Computed values

## Pt3In [P63/mmc]
r2SCAN results
imaginary dielectric function ε2 (interband only) at 0.5 eV: 57
imaginary dielectric function ε2 (interband only) at 0.75 eV: 74
imaginary dielectric function ε2 (interband only) at 1 eV: 51
imaginary dielectric function ε2 (interband only) at 1.25 eV: 31
imaginary dielectric function ε2 (interband only) at 1.5 eV: 25
imaginary dielectric function ε2 (interband only) at 2 eV: 26

## Zr2Ni9Zn [P4/mmm]
r2SCAN results
imaginary dielectric function ε2 (interband only) at 0.5 eV: 34
imaginary dielectric function ε2 (interband only) at 0.75 eV: 26
imaginary dielectric function ε2 (interband only) at 1 eV: 29
imaginary dielectric function ε2 (interband only) at 1.25 eV: 41
imaginary dielectric function ε2 (interband only) at 1.5 eV: 53
imaginary dielectric function ε2 (interband only) at 2 eV: 34